Computed values

* MgTaZn in #129: MACE-MPA-0 (machine-learned potential) (remark: without LO-TO splitting) top optical phonon 214 cm-1
* KSbTe2 in R3m: PET-MAD-S 1.6 (machine-learned potential) (remark: without LO-TO splitting) top optical phonon 149 cm-1
* ordered Mg₀.₂Zn₀.₈S in #119: r²SCAN (remark: without LO-TO splitting) top optical phonon 411 cm-1
* BaCrNiAs₂ in #119, at 16 GPa: SevenNet-l3i5 (machine-learned potential) (remark: doubtful: it relaxed to a cell whose proportions differ from the given one's by over 8%; without LO-TO splitting) top optical phonon 274 cm-1
* Cd₃Be₃S₅Te in #156: SevenNet-0 (machine-learned potential) (remark: without LO-TO splitting) top optical phonon 665 cm-1
* ScAlN2 in P4/mmm, -0.8% biaxial strain in the (001) plane: N12 (remark: without LO-TO splitting) top optical phonon 621 cm-1
* WTiS2Se2 in P-6m2, on the lattice of WNbS2Se2: HSE06+D3(BJ) (remark: without LO-TO splitting) top optical phonon 443 cm-1
* CaIrAg in Imma: PBEsol (remark: without LO-TO splitting) top optical phonon 239 cm-1